Simulation summary

LAK with a full core hole on r2SCAN geometries run on amorphous Ga-Zn-O with Ga:Zn = 5:1, O atom (neighbours Ga at 1.88 Å (which has 5 O), Zn at 1.91 Å (4 O), Ga at 2.01 Å (5 O)), quenched sample no. 3, free of defects, convolved with a 1 eV broadening function, energies calibrated on the observed peak of ZnO (remark: such values missed their lab check; a learned potential made the glass) finished: oxygen K-edge photoabsorption onset (defined by σ reaching 0.25 Mb) = 531.86 eV, O K-edge XAS centroid (528–548 eV) = 538.74 eV, photon energy of the 1st of 2 absorption maxima at the oxygen K edge = 533.7 eV, position of the 2nd of 2 oxygen K-edge absorption peaks = 539.5 eV
r2SCAN on HSE06 geometries run on zinc-blende InP (F-43m), O on P's site next to interstitial H, charge +1, spin 1/2, about C3v symmetry, nucleus: In with 1 H at 2.42 Å and 3 P at 2.54 Å, 2.42 Å from the atom with the most spin (remark: this charge is never the stable one) finished: N↑ − N↓ in the atom's Voronoi cell = 0.227 electrons
HSE06 ΔSCF on r2SCAN+rVV10 geometries run on α-cristobalite SiO2(101) with 4.9 single silanols per nm², O atom (in C5O5W; bonded to C; 3.6 Å above the adsorbate-free surface's top heavy atom; one of 4 alike) of the adsorbed product of the step W(CO)6 → W(CO)5* + CO, coverage 0.61 per nm² (remark: its lab check passed, but had no case like this; the product may have lower forms) finished: O 1s core ionization energy (relative to the vacuum level of the surface with no adsorbate, calibrated using one experimental peak) = 538.80 eV, O 1s CLS relative to the substrate component = 0.85 eV
RPBE//rev-vdW-DF2 run on HCl on Si-terminated NiSi₂(111) with 10.4 preadsorbed Si atoms per nm², slab cell with a surface area of 1.15 nm² (remark: the same calculation in rev-vdW-DF2 missed its lab check on clean surfaces) finished: ΔE_ads (negative for stable adsorption) = -0.05 eV, ΔE_ads relative to the clean surface (positive = weaker adsorption) = -0.07 eV
rev-vdW-DF2//r2SCAN+rVV10 run on β-Si₃N₄(0001) with a mixed termination of 6.0 OH nm⁻² and 6.0 NH nm⁻², etch step (*N)2SiF2 + HF(g) → (*N)SiF3 + *NH (HF breaking the Si-N back bond; once the site has reacted with 1 HF; the site also has a dative bond to *NH2), A_cell = 1.50 nm² (remark: not checked against measurements; other bonds change too; the surface is metastable, as it has a lower form) finished: reaction energy ΔE at the best site identified (product minus isolated reactants) = -1.61 eV
hybrid DFT (HSE06) run on a Si vacancy near the interface of SiO2 on 4H-SiC(1-100), 2.8 Å into the 4H-SiC from interface 1, at a site bonded to 4 C (remark: one site in one model; the defect moves or rebonds away from this site; this method missed its lab check) finished: effective correlation energy U_eff at charge state +1 = 0.91 eV, effective correlation energy U_eff at charge state 0 = -0.14 eV, effective correlation energy U_eff at charge state -1 = 0.35 eV
DD-r2SCAN run on 4H-silicon carbide (P6₃mc, hexagonal), vacancy-P pair (V_C–P_C), kk configuration on C sites, total magnetic moment 0 μ_B for q = +3 and 1 μ_B for q = +2 (remark: the pair isn't bound at some charges; such values missed their lab check) finished: energy released on relaxing charge state +3 from the equilibrium geometry of charge state +2 to its own = 0.58 eV, S (q = +3, from the q = +2 geometry) = 13, effective vibrational energy ħΩ of the charge +3 state along the +3/+2 configuration coordinate = 39 meV, energy released on relaxing charge state +2 from the equilibrium geometry of charge state +3 to its own = 0.57 eV, S (q = +2, from the q = +3 geometry) = 13, effective vibrational energy ħΩ of the charge +2 state along the +3/+2 configuration coordinate = 40 meV
harmonic transition-state theory on r2SCAN+rVV10//rev-vdW-DF2 run on reaction Ir(cyclo[CCHCHCHCH])(C2H4)2* → Ir(C2H4)2* + cyclo[CCHCHCHCH]* on Si-terminated IrSi(011) (axes b < a < c) (remark: the same calculation in rev-vdW-DF2 missed its lab check on barriers; an adsorbate's ring lies on the surface, and has nearly left its metal) finished: log10 of the forward rate constant in s⁻¹ at 200 °C = 3.6, log10 of the forward rate constant in s⁻¹ at 300 °C = 5.3, log10 of the forward rate constant in s⁻¹ at 400 °C = 6.5
DFT-PBEsol run on diffusion of the interstitial Cu along the Σ5 (210)[001] symmetric tilt grain boundary in rock-salt TiN (remark: not checked against measurements) finished: migration activation energy Ea,m parallel to [001] = 0.78 eV, migration activation energy Ea,m parallel to [12̄0] = 4.59 eV, minimum migration barrier over directions, relative to the bulk value = -0.49 eV, migration barrier in the easiest direction minus the bulk's, plus the segregation energy = -7.47 eV
DFT (r2SCAN) run on amorphous indium gallium zinc oxide with an atomic ratio of In:Ga:Zn = 2:1:3, O atom (bonded to 2 In, 1 Ga and 1 Zn; 3.23 Å from the defect) at an O vacancy (charge 0; the missing O was bonded to 3 In and 1 Zn; nearest metals Zn at 1.9 Å, In at 1.9 Å, In at 2.1 Å, In at 2.3 Å and Ga at 3.3 Å) (remark: not checked against measurements; a learned potential made the glass; with the core hole its sign may differ) finished: O 1s binding energy shift without final-state effects, relative to the O average in the defect-free film = 0.45 eV, initial-state chemical shift of the O 1s XPS binding energy from the same atom's defect-free value = 0.12 eV
r2SCAN-D4//ωB97X-D3(BJ) run on SiH(CH₃)₃ + SiF₂ → CH₃SiH(CH₃)SiF₂CH₃ (insertion, gas phase) (remark: the same calculation in ωB97M-V missed its lab check on activation energies) finished: Δ‡H at 298 K (singlet PES, referenced to separated reactants) = 98.1 kJ/mol
r2SCAN+rVV10 run on bare Ir(111), band of the umbrella of CH3 bonded to C (2 modes per cell) at the reacting site after the step ZnEt2 → ZnEt* + Et*, 1.0 nm² cell (remark: not checked against measurements; noisy force constants; the product may have lower forms) finished: IR intensity per cell with the field normal to the surface = 2.7 km/mol